First-principles data

We ran HSE on a Si dangling bond with three N back-bonds plus an added Br atom near the interface between SiO2 and Si3N4 (6.8 Å into the amorphous Si3N4 from interface 1) (remark: one site in one model; the glass itself may hold the carrier; a lower structure may be missing; the passivant doesn't stay bonded at the defect; the defect moves or rebonds away from this site; a nearby site is lower; a lower state of another sort isn't counted; its rebonding leaves an atom further out short of a bond; this method missed its lab check) and found that its trap energy ET − EV for the +2/0 transition, with respect to the a-Si3N4 valence band is 0.83 eV.